DFT results

We ran r²SCAN+rVV10 on HfTiMnNi (#99) and found that its density of states N(E) averaged over approximately E$_{F}$ ± 0.2 eV is 0.648 states/eV per atom and its average v$_{F}$ is 3.503 10⁵ m/s. When Rb$_{3}$ClBr$_{2}$ (#164) (constrained to the Cs$_{3}$ClBr$_{2}$ lattice) is calculated with HSE06+BSE, the binding energy of the first direct exciton is 1.306 eV, the energy of the lowest optically active exciton is 3.773 eV and the refractive index n at 589 nm with electron-hole interaction is 1.700. When Cu4S3O (I-42m) (at 2.5 GPa) is calculated with LDA, the density of states N(E) averaged over approximately E$_{F}$ ± 0.2 eV is 0.408 states/eV per atom. When Ga3AlNSb2As (Pm) is calculated with HSE06, the formation enthalpy is -0.19 eV atom⁻¹. When TiIrGe (#216) is calculated with MN12-L, the density of states N(E) averaged over approximately E$_{F}$ ± 0.4 eV is 1.069 states/eV per atom. When Mg2LiInSe4 (Cm) is calculated with HSE06, the average volume per atom is 26.3 A^3/atom. When NiAs-type CrTe (P63/mmc) is calculated with PBEsol, the lowest zone-centre optic mode frequency (negative when imaginary) is 126.5 1/cm. When Mg4CdO5 (I4/m) is calculated with mTASK, the calculated bandgap energy is 4.20 eV. When ordered GaTe$_{0.25}$Se$_{0.5}$S$_{0.25}$ (#6) is calculated with HSE06+D3(BJ), the formation enthalpy is -0.62 eV atom⁻¹. When orthorhombic SiS$_{2}$ (uniaxial [010] strain of -0.75%) is calculated with rev-vdW-DF2, the calculated minimum direct energy gap is 2.831 eV. We ran PBEsol on LaScPt$_{2}$Zn (#119) and found that its formation enthalpy is -0.95 eV atom⁻¹. We ran HSE06+D3(BJ) on ordered In$_{0.5}$Ga$_{0.5}$Se$_{0.75}$Te$_{0.25}$ (#8) (biaxially strained by -1% in the (100) plane) (remark: without LO-TO splitting) and found that its highest optical phonon frequency at Γ is 296 1/cm.